Crystal	Method	W-P distance (new bond, first product) [Å]	Mayer's bond order for the new tungsten-phosphorus bond in the first-listed product	Hirshfeld charge of W in the first product [e]	r_H–Cl (new bond in product 2) [Å]	Mayer bond order of the second product's new hydrogen–chlorine bond
WO2Cl2 + PH3 → WO2(PH2)Cl + HCl (gas-phase protonolysis)	ωB97X-D3(BJ)	2.44	1.06	0.71	1.28	0.99